Calculated properties

At the HSE06@PBE level, ordered In0.5Al0.5N(010) surface in Pmc21 (17.3 Å thick film) shows a CBM depth below vacuum of 3.9 eV.

At the DFT-PBEsol level, the (11-20) surface of MgCdAsCl in P3m1 (6.6 Å film) shows a CBM depth below vacuum of 4.4 eV.

According to DFT-PBE, a two-dimensional (2D) nanosheet of HfTiSiGeTe8 (remark: doubtful) has a CBM depth below vacuum of 4.1 eV.

At the PBE+D4 level, a two-dimensional (2D) nanosheet of Sb2Se2Te in R-3m (number of layers: 2) shows a CBM depth below vacuum of 4.6 eV.